Calculated properties

Q: What does r2SCAN give for Ti3Ni4Ge2Si2 (No. 71)?
A: The Im ε_inter at ħω = 3 eV is 15 and the Im ε_inter at ħω = 5 eV is 9.7.

Q: What does r2SCAN give for RhZn6 (Cmmm) (remark: metallic, and in good metals electrons carry most of the heat)?
A: The K/μ is 2.04, the longitudinal sound velocity is 4.81 km s⁻¹, the S-wave velocity V_S is 2.62 km s⁻¹, the Debye sound velocity v_D is 2.92 km s⁻¹, the Debye temp. is 355 K and the glass limit of κ_lat is 0.93 W/m·K.

Task: estimate the r2SCAN result for Sr2Pd4CuGa3 (No. 115).
Answer: density of states at the Fermi level 0.48 per eV per atom

Task: estimate the HSE06 result for CuNiRhO4 (No. 74).
Answer: calculated band gap in one spin channel 3.32 eV

Q: What does r2SCAN give for Sc4Ir3Pd (No. 123)?
A: The hyperbolic spectral bandwidth Δ(ħω) is 0.00 eV and the mean ε2 over 800–2500 nm (interband only, no Drude term) is 42.

Q: What does r2SCAN give for Ti6NiIn2 (P-62m)?
A: The magnitude of the In quadrupole coupling constant is 309 MHz and the highest nuclear quadrupole resonance frequency of indium is 51.4 MHz.

Q: What does r2SCAN give for Tl3MnCr2S6 (No. 12)?
A: The cell volume per atom is 20.8 Å³ per atom.

Q: What does r2SCAN give for LiNbO3 (R3m)?
A: The valence-band hole effective mass within the ab plane is 1.5 m0 and the hole effective mass along the c axis is 2.9 m0.

Task: estimate the r2SCAN result for ScCoRuSi2 (No. 119).
Answer: mean atoms-in-molecules (AIM) basin volume for Sc 11.2 Å³, mean atoms-in-molecules (AIM) basin volume for Co 13.8 Å³, mean atoms-in-molecules (AIM) basin volume for Ru 20.2 Å³ and mean atoms-in-molecules (AIM) basin volume for Si 13.9 Å³

Task: estimate the r²SCAN+rVV10 result for Tl2ScInBr6 (No. 148).
Answer: principal component of the electric field gradient at the indium site 3.43 ×10²¹ V/m², η_Q(In) 0.00, magnitude of the In quadrupole coupling constant 64.0 MHz, highest nuclear quadrupole resonance frequency of indium 10.7 MHz, principal component of the electric field gradient at the bromine site 10.5 ×10²¹ V/m² and η_Q(Br) 0.21

Q: What does r2SCAN give for Sr2ScMg3Sn4 (P-4m2)?
A: The electronic density of states N(E_F) with SO coupling is 0.30 per eV per atom.

Q: What does r2SCAN give for YAg2Sb2 (No. 63)?
A: The mean ε2 over 800–2500 nm (interband only, no Drude term) is 26.

Task: estimate the r2SCAN result for Ta5NbMo6 (Immm).
Answer: Nb–Mo nearest-neighbor distance 2.78 Å and Ta–Mo nearest-neighbor distance 2.78 Å

Task: estimate the r²SCAN+rVV10 result for Ba2AuTe3 (No. 63).
Answer: Im ε_inter at ħω = 3 eV 8.2 and Im ε_inter at ħω = 5 eV 6.8

Task: estimate the r²SCAN+U+rVV10 result for Rb3CoCl5 (I4/mcm).
Answer: electron DOS effective mass 23 m0, 300 K effective density of conduction-band states N_C 2.7e+21 cm⁻³, energy of the next same-spin conduction band above the lowest conduction band 0.03 eV, valence-band hole effective mass 7.3 m0, hole DOS effective mass 10 m0 and effective density of states at the valence band edge at 300 K 8e+20 cm⁻³

Q: What does r2SCAN give for Mg4CrRh5 (P4/mmm)?
A: The rigidity modulus is 69.4 GPa, the tensile modulus is 178 GPa, the Poisson's coefficient ν is 0.29, the ρ is 7.60 g/cm³, the B is 138 GPa and the universal elastic anisotropy index is 0.44.

Q: What does r2SCAN give for Ca2PdAg (No. 11)?
A: The resistivity–mean free path product along the worst axis is 21.8 ×10⁻¹⁶ Ω m².

Task: estimate the r2SCAN result for Sc6SbSe4 (No. 63).
Answer: mean atoms-in-molecules (AIM) basin volume for Sc 13.2 Å³, mean atoms-in-molecules (AIM) basin volume for Sb 39.9 Å³ and mean atoms-in-molecules (AIM) basin volume for Se 29.1 Å³

Q: What does r²SCAN+rVV10 give for KRuP (P4/nmm)?
A: The mean atoms-in-molecules (AIM) basin volume for K is 29.3 Å³, the mean atoms-in-molecules (AIM) basin volume for Ru is 17.3 Å³ and the mean atoms-in-molecules (AIM) basin volume for P is 34.6 Å³.

Q: What does r2SCAN give for LaHS (No. 194)?
A: The mean atoms-in-molecules (AIM) basin volume for La is 19.9 Å³, the mean atoms-in-molecules (AIM) basin volume for H is 8.1 Å³ and the mean atoms-in-molecules (AIM) basin volume for S is 26.5 Å³.

Q: What does r2SCAN give for Bi3RhO7 (No. 20)?
A: The Fermi-level DOS projected onto Bi 6s orbitals (per eV per Bi atom) is 0.24, the Fermi-level DOS projected onto Bi 6p orbitals (per eV per Bi atom) is 0.032, the Fermi-level DOS projected onto Rh 4d orbitals (per eV per Rh atom) is 1.25 and the Fermi-level DOS projected onto O 2p orbitals (per eV per O atom) is 0.41.

Q: What does r²SCAN shifted to the HSE06 gap+SOC give for RaSrBiAt (No. 160)?
A: The ordinary index n_o at 589 nm (E ⊥ c) is 2.77 and the real part of the refractive index for E ∥ c at 589 nm is 3.19.

Q: What does r²SCAN+rVV10 give for MgO6H12I8 (No. 2)?
A: The average Mg Bader charge is 1.79 e, the average O Bader charge is -1.27 e, the average H Bader charge is 0.61 e and the average I Bader charge is -0.18 e.

Task: estimate the r2SCAN result for Sc3Mn2RhGe3 (No. 38).
Answer: elastic constant C44 70.6 GPa, elastic constant C55 81.4 GPa and elastic constant C66 77.6 GPa